Computed values

Calculations on the ligand transfer F* + Hhfac → hfac* + HF, which hands hfac to the added Ga atom (originally bonded to 6 F) on (01-12) surface of GaF3 with one extra GaF3 unit (2.01 nm² cell) with rev-vdW-DF2//r2SCAN+rVV10 (remark: not checked against measurements) yield an E_ads before reaction (negative = bound) of -0.70 eV and an overall reaction energy for the lowest-energy surface structure found, separated reactants to separated products of -0.48 eV. Calculations on an isolated Al adatom at an Cu-alloyed B-type step edge on Al(111) (Cu in alternate edge sites) with r2SCAN+rVV10 (remark: the added element's arrangement is assumed) yield a nearest-neighbor Cu distance at the step foot of 2.53 Å and an absolute Hirshfeld spin magnetic moment at the base of the step of 0.00 μ_B. With r2SCAN+rVV10 on rev-vdW-DF2 geometries, we obtain for an ordered monolayer of the carboxylic acid C8H8O2 (R-COOH → RCOO* + ½ H2, R = benzyl) on clean ruthenium (0001) surface (3.17 molecules per nm², 1 per cell) (remark: this kind of calculation missed its lab check; such changes were mostly too negative) a work function shift relative to the uncoated surface of -1.33 eV. Calculations on the CHC(C)CHO adsorbate on Ir(100) with rev-vdW-DF2 yield a smallest bond length between C of the adsorbate and Ir of the surface of 1.93 Å, a longest C-C bond length in the adsorbate of 1.50 Å, a longest C-H bond length in the adsorbate of 1.12 Å and a C-O bond length of the adsorbed species of 1.21 Å. Calculations on O_i near the SiO2/Al0.25Ga0.75N interface, both polar faces of Al0.25Ga0.75N (2.4 Å into the Al0.25Ga0.75N from interface 2, the N face, (000-1), of Al0.25Ga0.75N against SiO2, bonded to 2 Al + 2 Ga at charge +2, bonded to 2 Al + 1 Ga at charge -2) with HISS (remark: one site in one model; a metastable level in HSE06; includes a wider rearrangement of the stack; not converged with the cell's size; an unsure charge correction; the same calculation in HSE06 missed its lab check) yield a defect transition level (-1/-2) above EV of Al0.25Ga0.75N of 2.33 eV. With PBEsol, we obtain for V_Pt-mediated Mo_Pt diffusion in face-centered cubic Pt (path: the lowest for long-range travel) (remark: an unconfirmed saddle) a migration barrier of 2.74 eV. With transition-state theory on HSE06-D3(BJ)//r2SCAN+rVV10, we obtain for the reaction SiHCl3(g) → SiCl3* + H* (dissociative adsorption) at the two atoms of one dimer (bare Ge and bare Ge) on otherwise Cl-covered Ge(001)-2×1 (2.56 nm² cell) (remark: r2SCAN+rVV10 missed its lab check on barriers) a common logarithm of the barrier-crossing frequency per free site, in s⁻¹, from the gas at 1 Torr and 300 °C of -1.5, a common logarithm of the barrier-crossing frequency per free site, in s⁻¹, from the gas at 1 Torr and 400 °C of -1.1, a common logarithm of the barrier-crossing frequency per free site, in s⁻¹, from the gas at 1 Torr and 500 °C of -0.8, a log10 of the rate coefficient in s⁻¹ for crossing the barrier out of the adsorbed state at 300 °C of 3.2, a log10 of the rate coefficient in s⁻¹ for crossing the barrier out of the adsorbed state at 400 °C of 4.6 and a log10 of the rate coefficient in s⁻¹ for crossing the barrier out of the adsorbed state at 500 °C of 5.5. Calculations on an O atom (bonded to 1 Ga and 3 Zn; 3.33 Å from the defect) at an O vacancy (charge 0; the missing O was bonded to 2 Ga and 1 Zn; nearest metals Ga at 1.5 Å, Ga at 1.7 Å, Zn at 2.0 Å, Zn at 3.5 Å and Ga at 3.6 Å) in amorphous 1:1:2 indium-gallium-zinc oxide with LAK on r2SCAN geometries (remark: such values missed their lab check; a learned potential made the glass) yield a ¹⁷O quadrupole coupling C_Q (eQV_zz/h) of -2.69 MHz. Calculations on Na on Ga's site in zinc-blende GaAs (F-43m) (in its lowest form at each charge) with DD-r2SCAN yield a relaxation volume ΔV_rel of the -2 charge state, Fermi energy at the valence band edge of 14.3 Å³, a relaxation volume for q = -2, EF at the CBM of -22.2 Å³, a strain derivative of the defect formation energy, dE_f/dε, for biaxial tension in the (001) plane, q = -2, EF at the VBM of -77 meV/% and a strain coefficient of the formation energy for uniaxial stress along [110], tension positive, charge state q = -2, EF = VBM of -38 meV/%. With HSE06 on r2SCAN+rVV10 geometries, we obtain for cubic rocksalt (B1) Zn0.67Mg0.33O with 4.17% beryllium substitution on the cation sublattice (stress-free, one quasi-random Zn30Mg16Be2O48 cell) (remark: this method missed its lab check) a computed band gap (counting any defect levels) of 3.6 eV. With PBE0-D3(BJ)/SMD//B3LYP-D4 with no outer waters, we obtain for the aqueous conversion of [Ce(C3H2O4)2(H2O)4]⁻ (square antiprismatic, doublet, ligand bound by 4 carboxyl O) to [Ce(C3H2O4)2(H2O)3]⁻ (pentagonal bipyramidal, doublet, ligand bound by 4 carboxyl O) (balanced by liquid water; ligand, in any protonation state: malonate) (remark: not checked against measurements) a standard Gibbs free energy change at 25 °C of -0.5 kJ mol⁻¹. With HSE06 ΔSCF on r2SCAN+rVV10 geometries, we obtain for a surface Al atom (bonded to 3 N, and to N of the adsorbate; 1.7 Å below the adsorbate-free surface's top heavy atom) beside intact adsorbed HNMe2 on AlN(0001) slab with three F adatoms per four first-layer Al atoms (coverage 1.00 per nm²) (remark: its lab check passed, but had no case like this; the slab has an unscreened polarization field; the slab's own field lowers the top's lines by roughly 0.55 eV against the substrate's; its calibration, in a metal, may not carry over; a bond of the surface opens) a binding energy Eb of the aluminum 2p3/2 level with respect to the vacuum level of the surface without adsorbates (calibrated to one measured line) of 80.16 eV. With rev-vdW-DF2, we obtain for one Ga atom adsorbed on θ-TaN(0001) with NH occupying every site of the next N layer (remark: an idealized termination) a nearest-neighbour distance to N at the saddle point for the most facile hop of 2.15 Å, a perpendicular height at the transition state for the most favourable hop, referenced to the clean surface's highest atom of 0.64 Å, a Bader charge at the saddle point of the lowest-barrier hop of 0.55 e and an absolute Hirshfeld spin moment of the adatom at the saddle point of the easiest hop of 0.00 μ_B. With rev-vdW-DF2//r2SCAN+rVV10, we obtain for the ligand transfer F* + GeCl4 → Cl* + GeFCl3, which hands Cl to a top Al atom (originally bonded to 5 F) on α-AlF3(01-12) at its fivefold site (1.92 nm² cell) (remark: not checked against measurements; the ligand ends on another atom) an energy change from the most tightly bound state found to the separated products of 1.22 eV. With r2SCAN, we obtain for model 2 of the a-SiO2/a-InGaZnO4 interface with a nearby O vacancy and added H (6.6 Å into the amorphous InGaZnO4 from interface 1) (remark: one site in one model; the defect moves or rebonds away from this site; a lower structure may be missing; the passivant doesn't stay bonded at the defect; an unsure charge correction; its depth differs with its charge; not checked against measurements) an energy required to remove the H atom to a free atom, with the Fermi level at the VBM of amorphous InGaZnO4 of 4.33 eV, a detachment energy of hydrogen as a free atom when the Fermi level lies at midgap of amorphous InGaZnO4 of 3.57 eV and a binding energy with respect to atomic H (positive = exothermic binding) at EF = EC of amorphous InGaZnO4 of 2.82 eV. With HSE06 on r2SCAN geometries, we obtain for Mn on an interstitial site at the Frank sessile partial dislocation of interstitial type in Si (Fd-3m) (Burgers vector 1/3⟨111⟩, line along ⟨110⟩, fault plane (111), core structure: 5/7 ring, with every atom fourfold, one defect per 15.4 Å of line) (remark: not checked against measurements) a most stable charge state at the dislocation core with the Fermi level at mid-gap of 1 e, a ground-state charge of the defect in bulk material away from the dislocation, EF at the middle of the band gap of 1 e, a +1/0 charge-state transition energy at the dislocation core, referenced to the bulk valence band edge of 0.74 eV, a +2/+1 charge-state transition energy in the bulk crystal, away from the dislocation, referenced to the bulk valence band edge of 0.40 eV and a +1/0 charge-state transition energy in the bulk crystal, away from the dislocation, referenced to the bulk valence band edge of 0.99 eV. Calculations on the reaction HCN* → CN* + H* on Si-terminated Mo3Si(110) precovered with 17.7 Si per nm² (1.35 nm² cell) with r2SCAN+rVV10//rev-vdW-DF2 (remark: not checked against measurements; the surface itself rearranges; the layer rearranges into a lower form than its reference; the search may have missed a lower arrangement of the layer) yield a ΔrE for separately adsorbed species of 0.66 eV. With r2SCAN + defect scattering theory, we obtain for O_i–V_Al in Al2Au (Fm-3m) (remark: not checked against measurements; a host atom left its site as it relaxed; spin-orbit coupling would change it; only metastable, as the same atoms are lower as a pair) a dρ_0/dc (c → 0) of 18.0 μΩ cm per at.%. With ωB97M-V//r2SCAN+rVV10, we obtain for the ligand transfer F* + SOCl2 → Cl* + SOFCl, which hands Cl to a top Zn atom (originally bonded to 5 F) on (110) ZnF2 surface (1.65 nm² cell) (remark: not checked against measurements) an E_ads before reaction (negative = bound) of -0.97 eV, a reaction energy from the separated reactants to the separated products of -0.27 eV, a reaction energy to the adsorbed products, referenced to the separated reactants, excluding desorption of -0.49 eV, a product desorption energy of 0.22 eV and an overall reaction energy for the lowest-energy surface structure found, separated reactants to separated products of -0.45 eV. Calculations on RhCl(PF3)2 adsorbed on Rh(111) precovered with 23.5 B per nm² (1.57 nm² cell) with rev-vdW-DF2 (remark: the surface itself rearranges; a bond is so stretched that an adsorbate may be little more than its pieces; the layer rearranges into a higher form than its reference, and a lower one may exist; it may split as it lands; the layer has a lower arrangement that the search missed; the search may have missed a lower arrangement of the layer) yield a net Bader charge of the adsorbate of -0.47 e, a work function shift upon adsorption of -0.16 eV and a highest harmonic wavenumber of the adsorbate of 859 cm⁻¹. Calculations on a C atom (bonded to H and 2 C, and to W of the surface; C-C 1.47 to 1.49 Å, C-surface W 2.11 Å) of intact adsorbed Mo(C6H6)2 on bare W(110) (coverage 0.88 per nm²) with r2SCAN+rVV10 (remark: partly dissociated, with a bond stretched by over 18%) yield a d_C-H of 1.08 Å and a height z (z = 0 at the top heavy atom of the adsorbate-free surface) of 2.2 Å. Calculations on a Si dangling bond (backed by three Si) with added Cl near the interface of SiO2 on Si0.75Ge0.25(001) strained to Si (0.8 Å into the Si0.75Ge0.25 from interface 2) with HSE06 (remark: one site in one model; shallow levels aren't counted; a lower structure may be missing) yield a charge state with the lowest formation energy at every Fermi level in the Si0.75Ge0.25 gap of 0.00 e. Calculations on an O vacancy with added H near the Al2O3/Ga-terminated GaAs(001) interface (0.1 Å into the amorphous Al2O3 from interface 1, the upper cation-terminated (001) face of GaAs against Al2O3) with HSE06 (remark: one site in one model; shallow levels aren't counted; includes a wider rearrangement of the stack; its depth differs with its charge) yield a stable charge state q at EF = EV (GaAs) of 3 e and a stable charge q at the GaAs conduction-band edge Fermi level position of -1 e. With r2SCAN+rVV10, we obtain for a shorted capacitor of wurtzite Al0.67Sc0.33N (0001) on Mo(110) and under Ru(0001) (8 cation planes thick, ordered alloy with zigzag chains of the rarer cation, bcc Mo and hcp Ru strained to fit the film, abrupt single-domain model, polarized toward the top interface, at the interface that the polarization points away from) (remark: not checked against measurements) a N_contacts/A for Sc(film)–Mo(electrode) of 15.7 per nm², a smallest interatomic separation between film-side Sc and electrode-side Mo of 2.75 Å and a mean separation of film Sc and electrode Mo atoms in contact across the interface of 3.28 Å.